Calculated properties

YCrIrO₆ (yttrium chromium iridium oxide) (space group #163) was studied in r2SCAN+U, where its maximum spin moment within an atomic sphere equals 2.23 μB.